crystal & space group & theory & result \\
\hline
Mg5Ni9P7 & #174 & r2SCAN meta-GGA & wavelength (dip in reflectance) 480 nm; reflectance (dip in reflectance) 35 % \\
YTcO4Br & #12 & r2SCAN meta-GGA & theoretical least direct gap 0.54 eV \\